Computed values

OFR2 run on B2 Ti1 W1 [No. 38] finished: formation enthalpy = -0.8 eV/atom
r²SCAN+D3(BJ)-ATM run on ordered MgS0.8Te0.2 [No. 119] finished: average volume per atom = 24 Å3/atom